Task: estimate the DFT (r2SCAN) result for the (11-20) surface plane of barium fluoride phosphate (Ba5(PO4)3F) (P63/m) (outermost layer a half layer of Ba4F2, subsurface O, from the bulk band edges).
Answer: electron affinity -0.47 eV

Q: What does hybrid DFT (HSE06) give for interstitial H in Cu2InAlTe4 (I-4)?
A: The transition level ε(−1/+1) measured from the VBM is 0.53 eV and the transition level ε(−1/+1) measured down from the CBM is 1.02 eV.